First-principles data

Formula	Symmetry	Case	Method	Result
InGaN<sub>2</sub>(010) surface	Cm, No. 8	t<sub>film</sub> = 8.4 Å	PBEsol	surface energy 1.52 J/m²
GaAl2N3	-	(010) film, about 14 Å thick ({110} on the underlying cubic axes)	LDA	ionization potential 5.74 eV